Computed values

Crystal & Space group & Method & Remark & Net magnetic moment [μB/atom] \\
\hline
AgTiOF3 & Pc & optB86b-vdW & - & 0.00 \\
SrZn2N2 & P-3m1 & r²SCAN & - & 0.00 \\
hexagonal titanium monosulphide & P-6m2, No. 187 & r²SCAN & - & 0.00 \\
PdAu & R-3m & r²SCAN & - & 0.00 \\
CsCu3S3 & P-62m & r2SCAN+rVV10 & - & 0.00 \\
orthorhombic calcium metaplumbate & Cmcm, No. 63 & r²SCAN & - & 0.00 \\
ZnSiSbAs & Cc & HSE & - & 0.00 \\
CaYCdTl & F-43m & r²SCAN & - & 0.00 \\
hexagonal barium copper antimonide BaCuSb & P63/mmc, No. 194 & r2SCAN+rVV10 & - & 0.00 \\
rhombohedral lithium bismuth titanium oxide LiBiTi2O6 & R3, No. 146 & r²SCAN & - & 0.00 \\
LiSi8 & R3m & r²SCAN & - & 0.00 \\
orthorhombic technetium arsenide Tc3As7 & Cmcm, No. 63 & r²SCAN & - & 0.00 \\
HfZrSe2S4 & Pm & r2SCAN+D4 & - & 0.00 \\
tetragonal tin(II) tungstate & I41/a, No. 88 & r²SCAN & - & 0.00 \\
tetragonal lithium tantalum sulfide Li3TaS4 & I-42m, No. 121 & r2SCAN+rVV10 & - & 0.00 \\
orthorhombic InNaTeSe & I212121, No. 24 & r²SCAN & - & 0.00 \\
monoclinic AlGaI2Cl2 & C2, No. 5 & r2SCAN+D4 & - & 0.00 \\
tetragonal intermetallic Ni2PdCd2Zn & P4/mmm, No. 123 & r²SCAN & - & 0.00 \\
hexagonal calcium fluoride hydride & P-62m, No. 189 & r²SCAN & - & 0.00 \\
tetragonal potassium mercury selenide K2Hg5Se6 & P-4m2, No. 115 & r²SCAN & - & 0.00 \\
rhombohedral P8S3 & R3, No. 146 & r2SCAN+rVV10 & - & 0.00 \\
tetragonal intermetallic Pa2Co & I4/mcm, No. 140 & r²SCAN & - & 0.00 \\
hexagonal lanthanum thorium beryllium silicide La2ThBe3Si3 & P63/mmc, No. 194 & r2SCAN+rVV10 & - & 0.04 \\
Be2SnS4 & I-4 & r²SCAN & - & 0.00 \\
PbGeS3 & Pnma & r²SCAN & - & 0.00 \\
orthorhombic magnesium zinc chloride MgZn2Cl6 & I212121, No. 24 & rev-vdW-DF2 & - & 0.00 \\
hexagonal praseodymium platinum boride PrPt4B & P6/mmm, No. 191 & GGA-PBEsol & 4f moments left out & 0.00 \\
PdPt2S6 & R-3m & r2SCAN+rVV10 & - & 0.00 \\
RbGeTaS5 & P-1 & r2SCAN+rVV10 & - & 0.00 \\
triclinic LiAs3O4Cl2 & P1, No. 1 & r²SCAN & - & 0.00 \\
ScAlSe3 & Ama2 & HSE06+D3 & - & 0.00 \\
LuAg4Zn2 & I4/mmm & r²SCAN & - & 0.00 \\